1. amorphous InGaZnO_x (In/Ga/Zn molar ratio 1/4/1), Ga atom (bonded to 4 O at 1.82 to 1.87 Å), defect-free, quenched sample 6: r2SCAN with semicore states (remark: such values missed their lab check; a learned potential made the glass) quadrupole coupling C_Q of ⁷¹Ga 18.2 MHz
2. Fe(001)/P4mm-PbTiO3(001)/Fe(001) junction in short circuit, 17 cation planes thick, ending in TiO2, bcc Fe strained to fit the film, abrupt single-domain model: PBEsol with a finer k-mesh on r2SCAN+rVV10 geometries (remark: the same calculation in r2SCAN+rVV10 missed its lab check; carriers spilled into the film in r2SCAN+rVV10, so barriers and fields reflect a pinned band edge, not the interface; electrons in the film probably pin an interface's barrier; includes any change in the interface's bonding) change in the electron barrier on polarization switching (pointing away from the electrode minus toward it) 0.54 eV